With r²SCAN, we obtain for Cu3Sn2Sb [P63/mmc] a ΔEf of 0.02 eV/atom.
With r²SCAN, we obtain for Ta3Ru [P4/mmm] a ΔEf of -0.31 eV/atom.
Calculations on Al4Rh2O9 [P63/mcm] with HSE06 yield a ΔEf of -2.38 eV/atom.
Calculations on CsGeBi [P2_1/c] (ISPIN = 1) with r²SCAN yield a ΔEf of -0.29 eV/atom.
Calculations on YZr3In2 [P4/mmm] with r²SCAN yield a ΔEf of -0.32 eV/atom.
Calculations on manganese sesquioxide (Mn2O3) [R-3] with r2SCAN+U yield a ΔEf of -1.99 eV/atom. When Mn2O3 (cubic, Ia-3) is measured, the formation enthalpy is -958 kJ/mol (298 K).
Calculations on Ga2SnGeO7 [P-1] with HSE06 yield a ΔEf of -1.76 eV/atom.
With r²SCAN, we obtain for SrBiTiNbO6 [F-43m] a ΔEf of -2.60 eV/atom.
Calculations on hR3-calcium disilicide with optB86b-vdW yield a ΔEf of -0.43 eV/atom. Measurements on CaSi2 (C12, R-3m) find a formation enthalpy of -151 kJ/mol (298 K).
With r²SCAN, we obtain for Pd4ZnAl3 [P4/mmm] a ΔEf of -0.82 eV/atom.
Calculations on K5InSe4 [Pbca] with r2SCAN+rVV10 yield a ΔEf of -1.22 eV/atom.
With r²SCAN, we obtain for TiMoSi4 [Cccm] a ΔEf of -0.41 eV/atom.
Calculations on BaCuOSe [Cmme] with r²SCAN yield a ΔEf of -1.40 eV/atom.
With r²SCAN, we obtain for AgInSiTe4 [I-4] a ΔEf of -0.26 eV/atom.
Calculations on CaFe2O4-type strontium scandate with r²SCAN yield a ΔEf of -3.65 eV/atom.
Calculations on HgZnGa4O8 [F-43m] with r²SCAN yield a ΔEf of -1.76 eV/atom.
With r²SCAN, we obtain for RbGaP2 [P21] a ΔEf of -0.55 eV/atom.
With r²SCAN, we obtain for Ca3WO6 [P21/c] a ΔEf of -3.06 eV/atom. As measured, it has a formation enthalpy of -2930.5 kJ/mol, or -3.0372 eV/atom (298 K).
Calculations on half-Heusler ZrCoBi with r²SCAN yield a ΔEf of -0.42 eV/atom.
With HSE06, we obtain for YGeAsO6 [P312] a ΔEf of -2.20 eV/atom.
With r2SCAN+rVV10, we obtain for Ho4SnTe3 [I4/mmm] a ΔEf of -1.41 eV/atom.
Calculations on MgSnVO3F3 [P21] with r2SCANh yield a ΔEf of -2.94 eV/atom.
With r²SCAN, we obtain for HfTi2Nb4Mo [R3m] a ΔEf of 0.02 eV/atom.
Calculations on Ga3AlSe4 [P3m1] with r²SCAN yield a ΔEf of -0.73 eV/atom.